{"formula": "CaCu2O2", "sg": "Pnma", "case": "element: Ca", "xc": "r2SCAN+U, harmonic", "1D u_rms(Ca) at 298 K (r2SCAN+U) [Å]": 0.102}